DFT results

With RPBE+SOC, we obtain for Ag$_{3}$Li (#65) a density of states within about 0.2 eV of the Fermi level of 0.303 states/eV per atom and a mean Fermi velocity of 10.68 10⁵ m/s.
With LDA, we obtain for MnZn3 (Pm-3m) a volume of 12 Å³/atom.
Calculations on ZrNBr (#59) (+1.6% biaxial strain in the (001) plane, other dimensions held) with PBE+D3(BJ) (remark: doubtful) yield a mean electron mass of 0.44 m_e.
With PBEsol, we obtain for HgMgS$_{2}$ (#115) (-2.4% biaxial strain in the (001) plane) (remark: doubtful) a mean electronic relative permittivity of 6.414 and a long-wavelength refractive index (mean over directions) of 2.533.
Calculations on BiSbO2Se2 (Cmmm) with BLYP yield a density of states within about 0.2 eV of the Fermi level of 0.489 states/eV per atom.
With rSCAN, we obtain for Ru$_{7}$Si$_{4}$ (#187) an energy of formation of -0.2 eV/atom.
With r²SCAN, we obtain for Cr$_{8}$NaK$_{2}$O$_{17}$ (#8) a net moment of 0.6 μB/atom.
With PBE, we obtain for CuNi (#65) (at 9 GPa) a longest distance from Ni to its first shell of neighbours of 2.896 Å and a change in volume of -4.623 %.
Calculations on InGa2Sb3 (P3m1) with PBE (remark: doubtful: it includes the strain energy of another functional's geometry) yield an energy of formation of -0.1 eV/atom.
Calculations on Al$_{3}$PAs$_{2}$ (#119) with PBEsol yield a shear modulus (Hill average) of 41.64 GPa, a Young's modulus (Hill average) of 105.8 GPa, an elastic constant C11 of 140.9 GPa, an elastic constant C12 of 32.34 GPa and an elastic constant C13 of 58.09 GPa.
Calculations on CdMgTe$_{2}$ (#156) with LDA yield an elastic constant C33 of 68.54 GPa and an elastic constant C44 of 10.64 GPa.
With PBE, we obtain for NbRbN$_{2}$ (#166) an elastic constant C13 of 29.37 GPa, an elastic constant C33 of 235.4 GPa, an elastic constant C44 of 45.87 GPa, a Poisson's ratio (Hill average) of 0.227, a longitudinal speed of sound in a polycrystal of 6.319 km/s and a transverse speed of sound in a polycrystal of 3.758 km/s.
With PBE, we obtain for δ3-MoN (-1.2% biaxial strain in the (0001) plane) a strain normal to the (0001) plane of 0.710 %.
With HSE03, we obtain for high-temperature hexagonal CuCsCl$_{3}$ a net moment of 0.2 μB/atom.
With PBEsol, we obtain for SnSi$_{2}$Ge$_{3}$ (#119) a volume of 23 Å³/atom.
Calculations on SnBr$_{2}$ (#62) with r2SCAN+rVV10 (remark: doubtful) yield a hole mass (harmonic mean over directions) of 2.398 m_e.